Computed values

r²SCAN predicts that MnZn₆Al in P4/mmm, #123 has a heat of formation of -0.01 eV atom⁻¹.
r²SCAN predicts that NiInSn in F4̄3m, #216 has a tin 5s occupation number per atom of 1.3, a mean energy of the filled tin 5s states measured from the Fermi level of -7.67 eV, a tin 5p occupation number per atom of 2.7 and a mean energy of the filled tin 5p states measured from the Fermi level of -3.48 eV.
r2SCAN+rVV10 predicts that BaCuP in Cmcm, #63 has an electronic DOS at the Fermi energy of 0.008 per eV per atom.
r²SCAN predicts that V₆FePt in Pm3̄, #200 has a shear modulus of 115 GPa, a Young modulus of 293 GPa, a Poisson's ratio of 0.27, a mass density of 8.78 g/cc, a bulk modulus −V(∂P/∂V) of 212 GPa and an A^U of 0.31.